rev-vdW-DF2//r2SCAN+rVV10 predicts that the reaction O-AlMe2* + H2O2 → O-AlMe(OMe)* + H2O (oxidant's insertion; following O-H* + AlMe3 → O-AlMe2* + CH4; the grafted Al is bonded to one O and one OH of the surface) on α-cristobalite SiO2(101) at a hydroxyl coverage of 4.9 nm⁻² (one OH per silanol Si) (calculated in a cell of 1.63 square nanometers) (remark: not checked against measurements; a lower path may exist) has a barrier height ΔE‡ referenced to the adsorbed reactant state of 0.44 eV, an energy of the transition state with respect to the infinitely separated reactants of -0.37 eV, a reverse barrier from an intermediate of 4.54 eV and an effective activation barrier E_eff (maximum height of any state above any preceding state, desorption included) of 1.03 eV.
HSE06-D3(BJ)//r2SCAN+rVV10 gives the reaction GeH4(g) + H* → GeH3* + H2(g) (exchange with a surface group; the molecule's Ge atom gives one of its own H atoms to the leaving group, and takes the surface's) at a surface Sn atom next to Ge on H-covered Ge(001)-2×1 (2.56 nm² cell) (remark: not checked against measurements) a forward reaction barrier from the adsorbed state of 2.15 eV, a TS energy vs. separated reactants of 1.83 eV and a ΔE‡_overall, largest rise from any state to a subsequent one, desorption step included of 2.15 eV.